Calculated properties

compound; symmetry; method; remark; result
LaFeSb₂; P4/nmm, No. 129; DFT (r2SCAN); the magnetic order is undecided; magnetic moment per atom 0.8 μB/atom
Ni₂InSe₃; R3̄m, No. 166; DFT (PBE); -; "density ρ 6.09 g/cm³; energy above the convex hull of competing phases 71 meV/atom; cohesive energy 3.59 eV atom⁻¹; DOS at the Fermi level 0.05 per eV per atom"
YMoIBr₅; F222, No. 22; DFT (r2SCAN); -; "density ρ 3.24 g/cm³; energy above the convex hull of competing phases 30 meV/atom; cohesive energy 3.59 eV atom⁻¹"
CsCuF₃; Pbcn, No. 60; DFT (r2SCAN); -; ΔH_f -2.3 eV atom⁻¹
yttrium oxycyanamide (Y₂O₂(CN₂)); P3̄m1, No. 164; r2SCAN+rVV10; -; ΔH_f -2.4 eV atom⁻¹
NiMn₈Cl₁₈; P3̄m1, No. 164; r2SCAN+U; -; "density ρ 3.10 g/cm³; energy above the convex hull of competing phases 25 meV/atom"
SbAsP₂Se₆; Cm, No. 8; hybrid DFT (HSE06); -; calculated E_g^dir 0.87 eV
CrSCl; Imma; hybrid DFT (HSE06); -; calculated band-gap energy 1.1 eV